DFT results

compound; system; theory; remark; result
amorphous Ga2O3; "O atom (of those within 4 Å) whose 1s level changes most at an O vacancy holding one H (charge -1; with two electrons trapped on metals)"; HSE06 ΔSCF on r²SCAN geometries; "not checked against measurements; a learned potential made the glass; without the cell's charged background, about 0.2 eV higher per unit of positive charge; some sites aren't minima in HSE06; some sites include a lasting rearrangement of the glass"; "core-level O 1s binding-energy shift (relative to its element's mean in the defect-free film, mean over 27 sites) -0.35 eV; core-level O 1s binding-energy shift (relative to its element's mean in the defect-free film, lowest of 27 sites) -1.19 eV; core-level O 1s binding-energy shift (relative to its element's mean in the defect-free film, highest of 27 sites) 0.68 eV; core-level O 1s binding-energy shift (relative to its element's mean in the defect-free film, mean over the 4 sites where it's bonded to 2 Ga) -0.80 eV; core-level O 1s binding-energy shift (relative to its element's mean in the defect-free film, mean over the 22 sites where it's bonded to 3 Ga) -0.32 eV"
α-cristobalite SiO2(101) with 2.4 OSiMe3 and 2.4 OH per nm²; "O atom (in a molecule with no bond to the surface; bonded to H and P; donating an H bond to O; one of 2 alike) of intact adsorbed BuPO3H2, coverage 0.61 per nm²"; PBEsol ΔSCF on r²SCAN+rVV10 geometries; "not checked against measurements; one of several forms of this termination"; core-level O 1s binding-energy shift (relative to O bonded to H and P in gaseous BuPO3H2) -1.73 eV